Computed values

We ran PBEsol on Nb4N2SnS (P-6m2) and found that its stiffness matrix element C33 is 283.2 GPa, its stiffness matrix element C44 is 83.57 GPa, its Voigt-Reuss-Hill Poisson ratio ν_VRH is 0.366, its isotropic aggregate V_P is 5.673 km s⁻¹, its polycrystalline shear wave velocity is 2.608 km s⁻¹ and its Debye temperature (elastic) is 360.9 K.